DFT results

At the a mean-field microkinetic model on optB88-vdW//rev-vdW-DF2 (worse than guessing on published processes) level, thermal ALD growth of Ir on the Ir(111) substrate with an Ir(MeCp)(chd) half-cycle followed by the HCOOH half-cycle (doses: 10 Pa for 2 s then 100 Pa for 10 s, with 5 s purges, chd: 1,3-cyclohexadiene) (remark: this model missed its lab check; the model has no sink for the precursor's carbon, so any that stays limits growth; self-limited growth, with solid C favoured) shows a net growth per cycle of iridium at a deposition temperature of 400 °C of 1.2 atoms/nm².